Computed values

(100)-oriented LuAgTe₂ surface (P4̄2₁m), 10.3 Å thick film / AM05 / calculated Eg^dir: 0.698 eV
(101̄0)-oriented Au₅Cu surface (P6̄2m), 12.7 Å thick film / r2SCAN-L (remark: doubtful) / workfunction: 4.8 eV
Li8TeSe3O16 (P2) / LDA (remark: doubtful) / calculated width of the largest electronic gap close to EF: 2.319 eV
AlSe (Cmcm) / HSE06+D3 / calculated band gap: 2.0 eV